Relaxed structures from a DFT study of Co on C's site at the 90° Shockley partial in C (Fd-3m)

They can include metastable forms and reference structures, such as a clean host or a free molecule. Learned potentials proposed many of the starting structures, and made any amorphous part.

The defect in the dipole's cell (C575Co, charge -1), relaxed in r2SCAN:
576
Lattice="12.3639 -12.4029 0.0097 13.8274 12.4029 -0.0127 0 0 10.0687" pbc="T T T"
C 12.922 -10.568 0.023
C 14.334 -10.038 0.022
C 9.913 -8.517 0.017
C 14.275 -8.495 0.015
C 11.362 -7.99 0.016
C 15.698 -7.964 0.01
C 6.922 -6.459 0.012
C 11.339 -6.438 0.012
C 15.683 -6.441 0.006
C 8.396 -5.922 0.006
C 12.796 -5.925 0.01
C 12.816 -4.38 0.008
C 14.28 -3.876 0.004
C 18.576 -3.946 0.003
C 5.4 -3.848 0.006
C 9.896 -3.84 0.007
C 22.805 -2.393 0.014
C 9.959 -2.287 0.009
C 14.35 -2.333 0.001
C 2.357 -1.814 0.021
C 11.476 -1.789 0.007
C 24.06 -0.276 0.006
C 2.194 -0.247 0.04
C 11.629 -0.244 0.017
C 22.582 0.212 0.012
C 0.705 0.266 0.026
C 4.98 0.316 0.05
C 13.115 0.259 0.003
C 13.258 1.805 0.005
C 22.364 1.781 0.017
C 4.833 1.892 0.009
C 8.998 1.93 0.018
C 19.3 2.224 0.021
C 14.751 2.309 0.002
C 23.806 2.335 0.01
C 10.432 2.378 0.006
C 19.277 3.816 0.003
C 10.487 3.904 0.005
C 14.822 3.855 0.003
C 11.934 4.397 0.004
C 16.309 4.358 0.004
C 20.765 4.359 0.006
C 7.636 5.949 -0.005
C 11.954 5.93 0.004
C 16.321 5.918 0.004
C 9.076 6.443 0.009
C 13.4 6.442 0.003
C 17.791 6.441 0.005
C 9.066 7.958 0.016
C 13.379 7.985 0.004
C 17.767 8.008 0.001
C 10.489 8.48 0.005
C 14.819 8.506 0.003
C 14.753 10.054 0.005
C 11.839 10.556 0.002
C 8.775 0.448 0.174
C 7.273 0.458 0.844
C 6.947 1.945 1.139
C 7.661 -3.813 1.236
C 7.673 -2.232 1.205
C 18.068 -0.394 1.243
C 15.296 0.235 1.24
C 8.327 2.476 1.248
C 5.481 4.458 1.23
C 10.748 -10.581 1.281
C 12.174 -10.049 1.28
C 12.107 -8.503 1.275
C 16.424 -8.471 1.262
C 9.158 -8.008 1.275
C 13.542 -7.982 1.273
C 9.136 -6.44 1.269
C 13.522 -6.442 1.269
C 17.839 -6.439 1.252
C 19.282 -5.952 1.262
C 6.181 -5.939 1.272
C 10.605 -5.92 1.271
C 14.966 -5.93 1.265
C 10.619 -4.362 1.268
C 14.985 -4.399 1.263
C 19.281 -4.449 1.269
C 6.169 -4.347 1.262
C 12.101 -3.859 1.267
C 16.431 -3.907 1.259
C 20.703 -3.932 1.295
C 16.489 -2.379 1.255
C 20.686 -2.405 1.309
C 3.128 -2.322 1.279
C 12.17 -2.313 1.267
C 17.932 -1.91 1.258
C 22.088 -1.884 1.282
C 4.588 -1.761 1.286
C 13.659 -1.81 1.261
C 9.262 -1.739 1.25
C 21.944 -0.36 1.278
C 13.798 -0.265 1.255
C 4.436 -0.199 1.347
C 9.516 -0.189 1.312
C 2.891 0.292 1.31
C 10.973 0.283 1.283
C 24.737 0.252 1.269
C 11.103 1.833 1.268
C 15.458 1.777 1.253
C 20.038 1.777 1.293
C 2.712 1.855 1.273
C 12.569 2.329 1.264
C 16.998 2.26 1.254
C 21.558 2.273 1.275
C 4.1 2.403 1.262
C 17.043 3.824 1.259
C 21.52 3.847 1.267
C 12.639 3.872 1.262
C 8.347 3.962 1.256
C 18.539 4.33 1.271
C 9.785 4.43 1.261
C 14.106 4.378 1.261
C 9.797 5.943 1.264
C 14.126 5.924 1.261
C 18.537 5.92 1.264
C 11.234 6.447 1.262
C 15.587 6.439 1.261
C 11.217 7.976 1.263
C 15.565 7.994 1.261
C 12.643 8.499 1.262
C 17.019 8.527 1.261
C 12.581 10.042 1.261
C 13.997 10.57 1.262
C 13.851 12.141 1.264
Co 19.935 -0.047 1.468
C 7.37 -0.158 2.318
C 6.206 2.47 2.436
C 12.926 -10.567 2.539
C 14.337 -10.035 2.539
C 9.914 -8.517 2.535
C 14.276 -8.495 2.531
C 11.363 -7.99 2.533
C 15.7 -7.97 2.526
C 6.922 -6.461 2.532
C 11.34 -6.438 2.529
C 15.684 -6.445 2.523
C 8.394 -5.919 2.524
C 12.797 -5.926 2.527
C 17.12 -5.941 2.516
C 12.817 -4.381 2.525
C 17.131 -4.432 2.521
C 8.396 -4.337 2.514
C 18.569 -3.96 2.527
C 14.28 -3.877 2.522
C 5.432 -3.819 2.526
C 9.89 -3.834 2.527
C 18.576 -2.476 2.539
C 22.812 -2.393 2.534
C 9.942 -2.276 2.531
C 14.349 -2.335 2.519
C 5.389 -2.22 2.518
C 2.35 -1.816 2.533
C 11.469 -1.785 2.531
C 15.811 -1.842 2.514
C 7.02 -1.698 2.453
C 15.943 -0.292 2.505
C 24.07 -0.277 2.531
C 2.189 -0.246 2.544
C 11.622 -0.242 2.545
C 17.419 0.16 2.478
C 22.569 0.218 2.516
C 0.712 0.266 2.532
C 13.118 0.26 2.528
C 17.689 1.712 2.523
C 13.26 1.805 2.521
C 22.361 1.781 2.526
C 4.808 1.942 2.528
C 8.967 1.879 2.516
C 14.755 2.308 2.515
C 23.807 2.334 2.526
C 10.417 2.355 2.523
C 19.276 3.809 2.55
C 10.478 3.894 2.519
C 14.824 3.855 2.517
C 6.202 3.966 2.471
C 11.931 4.391 2.519
C 16.312 4.358 2.516
C 20.765 4.355 2.529
C 7.632 4.457 2.506
C 11.951 5.926 2.519
C 16.324 5.921 2.517
C 7.637 5.957 2.515
C 9.077 6.449 2.522
C 13.399 6.44 2.519
C 17.798 6.447 2.519
C 9.069 7.963 2.533
C 13.379 7.983 2.519
C 17.778 8.024 2.517
C 10.493 8.481 2.524
C 14.817 8.504 2.518
C 14.75 10.052 2.519
C 11.846 10.556 2.521
C 8.822 0.319 2.553
C 19.301 2.199 2.561
C 19.941 -1.916 2.666
C 5.029 0.445 2.701
C 19.581 -0.452 3.207
C 6.52 0.453 3.378
C 18.115 -0.453 3.666
C 6.85 1.933 3.671
C 10.752 -10.584 3.798
C 12.176 -10.05 3.798
C 12.108 -8.504 3.793
C 16.423 -8.466 3.789
C 9.162 -8.005 3.794
C 13.543 -7.983 3.79
C 9.137 -6.44 3.786
C 13.522 -6.443 3.787
C 17.842 -6.44 3.772
C 6.179 -5.939 3.788
C 10.605 -5.92 3.787
C 14.965 -5.931 3.783
C 19.284 -5.949 3.784
C 6.169 -4.35 3.782
C 10.619 -4.364 3.784
C 14.983 -4.402 3.782
C 19.289 -4.447 3.791
C 20.723 -3.953 3.812
C 12.102 -3.86 3.783
C 16.427 -3.91 3.779
C 7.657 -3.813 3.772
C 16.475 -2.389 3.781
C 20.716 -2.447 3.847
C 3.118 -2.331 3.785
C 12.172 -2.315 3.784
C 7.665 -2.229 3.753
C 17.898 -1.941 3.777
C 22.091 -1.889 3.79
C 4.556 -1.763 3.782
C 13.659 -1.81 3.778
C 9.223 -1.739 3.81
C 13.797 -0.263 3.781
C 21.96 -0.316 3.782
C 4.287 -0.192 3.844
C 15.281 0.237 3.766
C 24.76 0.249 3.782
C 2.842 0.286 3.812
C 10.924 0.29 3.817
C 11.094 1.833 3.786
C 15.447 1.783 3.773
C 2.708 1.858 3.791
C 12.567 2.327 3.779
C 16.976 2.276 3.766
C 21.595 2.296 3.807
C 4.1 2.418 3.789
C 8.292 2.395 3.757
C 17.033 3.834 3.775
C 8.33 3.924 3.764
C 12.638 3.871 3.777
C 21.53 3.852 3.789
C 18.53 4.345 3.788
C 9.775 4.411 3.774
C 14.106 4.377 3.776
C 5.484 4.454 3.751
C 9.792 5.932 3.778
C 14.126 5.923 3.776
C 18.533 5.925 3.781
C 11.234 6.437 3.776
C 15.587 6.437 3.776
C 11.22 7.963 3.777
C 15.563 7.99 3.776
C 12.647 8.493 3.777
C 17.015 8.522 3.775
C 12.589 10.036 3.777
C 14.005 10.568 3.779
C 13.87 12.14 3.78
C 9.37 -0.193 3.857
C 20.145 1.728 3.876
C 20.509 0.172 4.086
C 6.428 -0.178 4.832
C 14.278 -8.493 5.05
C 15.7 -7.962 5.045
C 6.92 -6.462 5.049
C 11.339 -6.439 5.047
C 15.686 -6.437 5.041
C 8.393 -5.925 5.041
C 12.796 -5.925 5.045
C 17.127 -5.932 5.034
C 12.815 -4.38 5.043
C 17.142 -4.414 5.038
C 8.399 -4.347 5.03
C 14.279 -3.875 5.04
C 18.591 -3.93 5.048
C 5.4 -3.848 5.04
C 9.895 -3.841 5.041
C 22.825 -2.421 5.042
C 5.341 -2.292 5.031
C 9.958 -2.287 5.043
C 14.346 -2.332 5.038
C 11.474 -1.789 5.041
C 15.812 -1.839 5.03
C 6.795 -1.724 4.965
C 15.974 -0.292 5.004
C 24.096 -0.287 5.036
C 17.508 0.181 4.965
C 22.648 0.186 5.017
C 13.112 0.26 5.036
C 17.69 1.733 5.007
C 13.256 1.806 5.037
C 4.834 1.891 5.043
C 14.748 2.311 5.032
C 6.207 2.449 4.968
C 10.432 2.378 5.039
C 19.266 3.817 5.049
C 10.487 3.903 5.036
C 14.82 3.857 5.035
C 6.198 3.954 5
C 7.632 4.443 5.021
C 11.935 4.396 5.036
C 16.306 4.36 5.034
C 20.758 4.353 5.043
C 7.638 5.944 5.027
C 11.955 5.928 5.036
C 16.32 5.919 5.036
C 9.08 6.435 5.039
C 13.401 6.44 5.036
C 17.789 6.443 5.038
C 13.382 7.982 5.036
C 17.766 8.009 5.034
C 10.501 8.463 5.034
C 14.821 8.504 5.036
C 14.756 10.052 5.039
C 11.856 10.543 5.035
C 12.928 -10.568 5.059
C 14.337 -10.037 5.057
C 9.913 -8.521 5.054
C 11.363 -7.991 5.052
C 18.627 -2.403 5.057
C 20.08 -1.936 5.149
C 2.359 -1.815 5.056
C 2.199 -0.247 5.076
C 11.627 -0.243 5.051
C 0.716 0.265 5.063
C 4.98 0.316 5.084
C 22.378 1.763 5.056
C 8.999 1.93 5.051
C 19.262 2.235 5.063
C 23.814 2.33 5.051
C 9.075 7.942 5.05
C 8.775 0.448 5.208
C 20.436 -0.449 5.49
C 7.273 0.458 5.878
C 7.672 -2.232 6.239
C 21.91 -0.449 6.169
C 18.073 -0.327 6.247
C 6.947 1.943 6.173
C 10.755 -10.586 6.315
C 12.178 -10.051 6.315
C 12.108 -8.504 6.31
C 16.424 -8.472 6.297
C 9.149 -8.025 6.309
C 13.544 -7.982 6.307
C 9.128 -6.449 6.303
C 13.523 -6.441 6.303
C 17.84 -6.444 6.286
C 19.283 -5.962 6.294
C 6.179 -5.937 6.306
C 10.601 -5.925 6.305
C 14.967 -5.928 6.3
C 19.288 -4.466 6.302
C 10.616 -4.365 6.303
C 14.987 -4.394 6.297
C 6.168 -4.346 6.296
C 20.722 -3.981 6.335
C 12.099 -3.861 6.302
C 16.437 -3.899 6.293
C 7.661 -3.812 6.27
C 16.493 -2.362 6.289
C 3.128 -2.322 6.314
C 12.166 -2.314 6.302
C 22.12 -1.951 6.306
C 17.941 -1.889 6.291
C 4.588 -1.761 6.321
C 13.654 -1.809 6.296
C 9.262 -1.739 6.285
C 13.791 -0.263 6.29
C 9.515 -0.189 6.346
C 15.284 0.238 6.273
C 24.748 0.245 6.3
C 2.892 0.292 6.346
C 10.972 0.283 6.317
C 11.103 1.833 6.302
C 15.447 1.783 6.287
C 2.713 1.854 6.308
C 21.543 2.216 6.31
C 12.568 2.33 6.299
C 16.978 2.274 6.287
C 4.101 2.402 6.297
C 8.328 2.474 6.282
C 17.032 3.833 6.293
C 21.495 3.818 6.3
C 12.638 3.872 6.296
C 8.348 3.958 6.29
C 18.529 4.343 6.305
C 9.787 4.424 6.294
C 14.106 4.378 6.295
C 5.481 4.455 6.264
C 9.801 5.932 6.297
C 14.126 5.924 6.295
C 18.532 5.926 6.298
C 11.238 6.439 6.296
C 15.587 6.439 6.295
C 11.224 7.965 6.297
C 15.565 7.993 6.296
C 12.648 8.492 6.296
C 17.019 8.527 6.296
C 12.59 10.033 6.295
C 14.002 10.566 6.297
C 13.858 12.138 6.301
C 20.72 -2.49 6.368
C 4.436 -0.2 6.382
C 19.895 1.699 6.359
C 19.523 0.151 6.463
C 7.37 -0.158 7.353
C 17.119 -5.944 7.548
C 8.394 -4.338 7.547
C 18.568 -3.973 7.549
C 18.583 -2.49 7.55
C 15.807 -1.838 7.544
C 7.019 -1.697 7.487
C 15.936 -0.287 7.533
C 24.045 -0.291 7.535
C 17.396 0.182 7.502
C 22.524 0.195 7.504
C 22.349 1.762 7.546
C 6.206 2.468 7.47
C 6.202 3.963 7.505
C 7.632 4.451 7.541
C 7.638 5.947 7.549
C 12.926 -10.568 7.574
C 14.336 -10.036 7.574
C 9.908 -8.526 7.566
C 14.276 -8.496 7.566
C 11.361 -7.994 7.566
C 15.699 -7.971 7.56
C 6.919 -6.462 7.563
C 11.338 -6.441 7.563
C 15.684 -6.446 7.557
C 8.391 -5.922 7.557
C 12.796 -5.927 7.561
C 12.815 -4.382 7.559
C 17.13 -4.435 7.55
C 14.279 -3.876 7.555
C 5.431 -3.818 7.56
C 9.889 -3.835 7.561
C 22.826 -2.409 7.567
C 9.941 -2.277 7.565
C 14.346 -2.333 7.551
C 5.389 -2.22 7.552
C 19.972 -1.969 7.627
C 2.349 -1.817 7.569
C 11.468 -1.785 7.566
C 2.188 -0.247 7.581
C 11.62 -0.242 7.58
C 0.709 0.264 7.569
C 8.822 0.319 7.588
C 13.115 0.261 7.564
C 17.658 1.735 7.567
C 13.258 1.806 7.557
C 4.809 1.94 7.562
C 8.967 1.879 7.551
C 19.251 2.242 7.602
C 14.752 2.31 7.553
C 23.803 2.323 7.553
C 10.418 2.355 7.558
C 19.262 3.819 7.578
C 10.479 3.892 7.555
C 14.821 3.857 7.553
C 11.931 4.39 7.556
C 16.308 4.361 7.554
C 20.757 4.351 7.56
C 11.952 5.925 7.556
C 16.322 5.923 7.553
C 9.083 6.429 7.558
C 13.399 6.439 7.555
C 17.796 6.451 7.555
C 9.08 7.927 7.566
C 13.379 7.981 7.555
C 17.777 8.026 7.552
C 10.5 8.465 7.56
C 14.817 8.503 7.555
C 14.75 10.05 7.555
C 11.851 10.546 7.552
C 5.029 0.444 7.736
C 19.654 -0.476 7.837
C 6.52 0.453 8.413
C 18.126 -0.463 8.635
C 6.85 1.932 8.706
C 10.74 -10.586 8.828
C 12.171 -10.053 8.83
C 12.105 -8.506 8.826
C 16.422 -8.467 8.823
C 9.16 -8.006 8.824
C 13.541 -7.985 8.824
C 9.136 -6.441 8.818
C 13.521 -6.444 8.82
C 17.84 -6.445 8.805
C 19.282 -5.957 8.815
C 6.179 -5.938 8.821
C 10.605 -5.921 8.82
C 14.964 -5.932 8.816
C 19.284 -4.46 8.817
C 10.619 -4.364 8.818
C 14.982 -4.402 8.813
C 6.169 -4.35 8.815
C 20.723 -3.977 8.825
C 12.102 -3.86 8.817
C 16.426 -3.912 8.808
C 7.657 -3.813 8.806
C 20.708 -2.489 8.828
C 16.476 -2.387 8.801
C 3.118 -2.331 8.821
C 12.172 -2.315 8.818
C 7.665 -2.229 8.788
C 17.907 -1.946 8.78
C 22.082 -1.896 8.813
C 4.556 -1.763 8.817
C 13.66 -1.809 8.813
C 9.223 -1.739 8.844
C 13.798 -0.263 8.814
C 21.945 -0.323 8.788
C 15.283 0.238 8.801
C 20.487 0.176 8.819
C 24.724 0.249 8.811
C 2.841 0.286 8.847
C 20.127 1.733 8.842
C 11.094 1.833 8.822
C 15.447 1.783 8.814
C 2.707 1.857 8.825
C 12.567 2.328 8.816
C 16.974 2.276 8.817
C 21.587 2.296 8.821
C 4.099 2.417 8.823
C 8.292 2.394 8.793
C 17.032 3.835 8.816
C 8.329 3.923 8.801
C 12.638 3.871 8.814
C 21.527 3.852 8.815
C 9.776 4.409 8.813
C 14.106 4.377 8.813
C 18.528 4.351 8.822
C 5.483 4.451 8.785
C 9.793 5.928 8.817
C 14.126 5.923 8.813
C 18.531 5.928 8.815
C 11.233 6.437 8.816
C 15.586 6.437 8.813
C 11.219 7.966 8.817
C 15.563 7.991 8.812
C 12.644 8.495 8.815
C 17.015 8.522 8.811
C 12.585 10.04 8.815
C 14 10.569 8.815
C 13.853 12.139 8.811
C 4.286 -0.193 8.879
C 9.369 -0.193 8.892
C 10.924 0.29 8.852
C 6.428 -0.178 9.867
C 6.795 -1.724 9.999
C 20.107 -0.5 9.993
C 15.985 -0.296 10.032
C 17.541 0.167 10.016
C 6.207 2.45 10.003
C 6.197 3.955 10.035
C 17.122 -5.937 10.066
C 17.134 -4.424 10.068
C 8.4 -4.346 10.064
C 18.594 -2.44 10.063
C 5.341 -2.292 10.065
C 20.024 -1.967 10.055
C 15.819 -1.841 10.061
C 17.718 1.717 10.054
C 7.631 4.445 10.057
